Computed values

r²SCAN on HSE06 geometries run on wurtzite GaN (P6₃mc, #186), Ga vacancy adjacent to Fe replacing Ga, charge -3, spin 5/2, about C1 symmetry, nucleus: Ga with 4 N at 1.86 to 1.98 Å, 3.13 Å from the atom with the most spin finished: nuclear quadrupole coupling constant (NQCC) of gallium-69 = -24.9 MHz, Voronoi atomic spin population ρ = 0.023 electrons
PBEsol on HSE06 geometries run on monoclinic Ga₂O₃, F replacing O adjacent to C replacing O, charge 0, spin 1/2, on the O site with 3 Ga at a mean 1.91 Å and the O site with 3 Ga at a mean 1.87 Å, about C1 symmetry, nucleus: Ga with 1 C at 1.87 Å and 3 O at 1.87 to 1.90 Å, 1.87 Å from the atom with the most spin (remark: this charge is never the stable one) finished: nuclear quadrupole coupling constant (NQCC) of gallium-69 = -40.3 MHz, Voronoi atomic spin population ρ = 0.016 electrons
DD-PBE0 on HSE06 geometries run on monoclinic InGaZnO₄ (P2/m, #10), Zn vacancy adjacent to N replacing O, Ga and Zn ordered in rows, charge -2, spin 1/2, on the O site with 2 Ga and 2 Zn at a mean 2.03 Å, about Cs symmetry, nucleus: Ga with 4 O at 1.89 to 2.05 Å and 1 N at 1.90 Å, 1.9 Å from the atom with the most spin, mean of 2 alike finished: nuclear quadrupole coupling constant (NQCC) of gallium-69 = -20.8 MHz, Voronoi atomic spin population ρ = -0.006 electrons